Within PBEsol, Au5In (C2/m, monoclinic) is found to have an average distance from the Au site to its 12 nearest neighbors of 2.921 Å.

Pd5AuAg2 (P2/m, monoclinic) was studied in r2SCAN, where its average distance from the Au site to its 12 nearest neighbors equals 2.813 Å.

AuAg4Sn (C2/m, monoclinic) was studied in r2SCAN, where its average distance from the Au site to its 12 nearest neighbors equals 2.953 Å.

Within PBEsol, Au3Al (Imm2, orthorhombic) (remark: doubtful) is found to have an average distance from the Au site to its 12 nearest neighbors of 2.896 Å.